DFT results

DFT-PBE gives LiSbSe2 (space group Pmmn) an atomic volume of 24 Å^3/atom.
MACE-MPA-0 (machine-learned potential) predicts that Co7 Mg1 O8 (space group P3m1, No. 156) (uniaxial strain ε = +1.5% along [0001]) (remark: not the ground state) has an atomic volume of 12 Å^3/atom.
DFT-PBEsol gives Co1 Ni1 Pt2 Si4 (space group Pm, No. 6) a formation energy of -0.7 eV/atom.
PBE+U gives Eu1 Ga1 Sn1 (space group Cmcm, No. 63) a highest spin moment of any atom of 6.750 Bohr magnetons.
CHGNet 0.3.0+D3(BJ) (machine-learned potential) predicts that hafnium zirconate (space group P2$_{1}$, No. 4) (biaxially strained by -1.2% in the (001) plane) has an atomic volume of 12 Å^3/atom.
DFT-r2SCAN predicts that a sheet of BiSbSe3 (+2.4% biaxial strain in its plane) (remark: doubtful) has a direction-averaged hole mass m$_{h}$ (harmonic mean) of 0.982 m₀.
DFT-PBE predicts that Al3 Ga2 Sb5 (space group Cm, No. 8) (biaxially strained by -3% in the (001) plane) has an atomic volume of 29 Å^3/atom.
DFT (LDA) gives CdHgSe2 (space group R3m) an atomic volume of 28 Å^3/atom.
DFT-PBEsol predicts that Ag1 As1 Cl1 Ni1 (space group R3m, No. 160) (under 5 GPa pressure) has a dilatation ΔV/V of -6.117 %.
r2SCAN+D3(BJ) predicts that O4 Pa1 Y1 (space group I4$_{1}$/amd, No. 141) (biaxially strained by +3% in the (001) plane) has a lowest optical phonon frequency at Γ (imaginary shown as negative) of 126.3 cm-1, an average high-frequency dielectric constant of 5.031, a n$_{∞}$ (orientational average) of 2.243 and an optical anisotropy Δn (n$_{e}$ − n$_{o}$) of 0.009.
rigid-ion Morse (force field) gives Mg1 O2 Zn1 (space group P4/mmm, No. 123) (biaxially strained by +2% in the (001) plane) a total energy per atom referenced to zero strain of 7.053 meV/atom and a mean in-plane stress σ$_{∥}$ (positive = tensile) of 5.755 GPa.
DFT-r2SCAN gives manganese monoarsenide (space group P6$_{3}$/mmc, No. 194) a density of states within about 0.2 eV of the Fermi energy of 0.385 states/eV per atom, an average electron speed at the Fermi level of 5.590 10⁵ m/s, a spin polarisation of the electronic states near the Fermi level of 5.71 % and a highest spin moment of any atom of 3.756 Bohr magnetons. As measured, MnAs (P63/mmc) has an ordered moment of 2.7 μB (NiAs type, powder, for Mn, 293 K, magnetic form factor extrapolated to zero scattering vector, neutron diffraction).